First-principles data

HSEsol predicts that the europium boride EuB₆ (Pm-3m, no. 221) has a spin contribution to the Eu magnetic moment of 6.86 Bohr magnetons. PBE+U predicts that the europium manganese oxide EuMnO₃ (Pnma, no. 62) has a spin contribution to the Eu magnetic moment of 6.16 Bohr magnetons and a spin contribution to the Mn magnetic moment of 3.43 Bohr magnetons.